When ZnIn4As4Te (space group I-4) is calculated with DFT (r2SCAN), the ρ_calc is 5.55 g/cm^3, the decomposition energy (negative if stable) is 29 meV per atom and the cohesive energy of the solid is 2.88 eV/atom.